{"compound": "Ga2SeS", "space_group": "R3m", "system": "+1% uniaxial strain along [1-100]", "method": "r2SCAN+D3(BJ)", "a [Å]": 3.694, "calculated density [g/cm3]": 4.496, "mean nearest-neighbour (NN) spacing [Å]": 2.392, "minimum distance from Ga to its nearest neighbors [Å]": 2.354, "distance from Ga to its farthest first-shell neighbor [Å]": 2.439, "strain averaged over the two transverse directions [%]": -0.230}
{"compound": "TiPt2Cu", "space_group": "I4/mmm", "method": "r2SCAN+SOC", "DOS near EF (about ±0.2 eV) [states/eV per atom]": 0.430, "average Fermi velocity [10⁵ m/s]": 4.941}
{"compound": "ZnN₂F₂", "space_group": "C2/m, monoclinic", "method": "vdW-DF2", "remark": "without LO-TO splitting", "ω_max(Γ) [1/cm]": 2418}
{"compound": "Nb4AlC2As", "space_group": "P-6m2", "method": "MACE-MPA-0 (machine-learned potential)", "V/N [Å³/atom]": 14.7}